the Bethe-Salpeter equation (on r²SCAN's bands, from G0W0's gap) gives Sr2Ca4N3Cl3 [P-3m1] a computed optical gap (first bright exciton, based on the G₀W₀ band gap) of 3.21 eV. the Bethe-Salpeter equation (on r²SCAN's bands, from G0W0's gap) predicts that InPS4 [I-4, tetragonal] (gap: G0W0) has a computed optical gap (first bright exciton, based on the G₀W₀ band gap) of 3.88 eV. the Bethe-Salpeter equation (on r²SCAN's bands, from G0W0's gap) gives RbGe3TaO9 [P-6c2] (gap: G0W0) a computed optical gap (first bright exciton, based on the G₀W₀ band gap) of 5.39 eV. the Bethe-Salpeter equation (on r²SCAN's bands, from G0W0's gap) predicts that potassium disilicate (K2Si2O5) [R32, rhombohedral] (gap: G0W0) has a computed optical gap (first bright exciton, based on the G₀W₀ band gap) of 6.53 eV. the Bethe-Salpeter equation (on r²SCAN's bands, from G0W0's gap) gives CdBiCsCl6 [P312, trigonal] a computed optical gap (first bright exciton, based on the G₀W₀ band gap) of 5.03 eV. the Bethe-Salpeter equation (on r²SCAN's bands, from G0W0's gap) gives cesium metaarsenite (CsAsO2) [Ama2, orthorhombic] (gap: G0W0) a computed optical gap (first bright exciton, based on the G₀W₀ band gap) of 4.45 eV. the Bethe-Salpeter equation (on r²SCAN's bands, from G0W0's gap) predicts that Na2TiO3 [C2/c] (gap: G0W0) has a computed optical gap (first bright exciton, based on the G₀W₀ band gap) of 4.46 eV. the Bethe-Salpeter equation (on r²SCAN's bands, from G0W0's gap) predicts that cesium hexafluorotantalate (CsTaF6) [R-3, rhombohedral] (gap: G0W0) has a computed optical gap (first bright exciton, based on the G₀W₀ band gap) of 7.80 eV. the Bethe-Salpeter equation (on r²SCAN's bands, from G0W0's gap) predicts that columbite-type calcium metaniobate (gap: G0W0) has a computed optical gap (first bright exciton, based on the G₀W₀ band gap) of 4.89 eV. the Bethe-Salpeter equation (on r²SCAN's bands, from G0W0's gap) predicts that potassium thioantimonate (K3SbS4) [I-43m, cubic] has a computed optical gap (first bright exciton, based on the G₀W₀ band gap) of 3.80 eV. the Bethe-Salpeter equation (on r²SCAN's bands, from G0W0's gap) gives gallium arsenate (GaAsO4) [C2221, orthorhombic] a computed optical gap (first bright exciton, based on the G₀W₀ band gap) of 6.40 eV. the Bethe-Salpeter equation (on r²SCAN's bands, from G0W0's gap) gives lithium metasilicate (Li2SiO3) [Cmc21, orthorhombic] (gap: G0W0) a computed optical gap (first bright exciton, based on the G₀W₀ band gap) of 8.11 eV. the Bethe-Salpeter equation (on r²SCAN's bands, from G0W0's gap) predicts that Sn2BO3Cl [P321, trigonal] (gap: G0W0) has a computed optical gap (first bright exciton, based on the G₀W₀ band gap) of 4.24 eV. the Bethe-Salpeter equation (on r²SCAN's bands, from G0W0's gap) predicts that ordered Cs0.5Li1.5S [C2/m, monoclinic] (gap: G0W0) has a computed optical gap (first bright exciton, based on the G₀W₀ band gap) of 4.81 eV. the Bethe-Salpeter equation (on r²SCAN's bands, from G0W0's gap) gives columbite-type magnesium metavanadate (gap: G0W0) a computed optical gap (first bright exciton, based on the G₀W₀ band gap) of 2.99 eV. the Bethe-Salpeter equation (on r²SCAN's bands, from G0W0's gap) gives Li12KCsS7 [P-6, hexagonal] (gap: G0W0) a computed optical gap (first bright exciton, based on the G₀W₀ band gap) of 5.49 eV.